DFT results

the S dopant at a symmetric tilt grain boundary in bcc Mo (Σ17, boundary plane (530), rotation axis [001]) (interstitial, 3.46 solute atoms/nm²) was studied in r²SCAN + Landauer transport (remark: this method missed its lab check on pure metals' clean boundaries; the solute changed the boundary's structure; may not be converged), where its change in specific resistance relative to the clean grain boundary equals 0.143 fΩ m², its ASR (area-specific resistance) equals 1.00 fΩ m², its mean reflection coefficient for electrons equals 54.6 % and its area-normalised Landauer conductance, G/A equals 0.5442 ×10¹⁵ S/m².
Ni segregated at the fcc Cu Σ5 (310)[001] symmetric tilt GB (sitting substitutionally on Cu positions, solute excess counted as 4.95 solute atoms per nm²) was studied in LAK + Landauer transport (remark: the same calculation in r2SCAN missed its lab check on pure metals' clean boundaries; the solute hardly binds there; the solute's site lies off the boundary plane), where its change in specific resistance relative to the clean grain boundary equals 0.096 fΩ m², its ASR (area-specific resistance) equals 0.254 fΩ m², its mean reflection coefficient for electrons equals 22.4 % and its area-normalised Landauer conductance, G/A equals 0.8855 ×10¹⁵ S/m².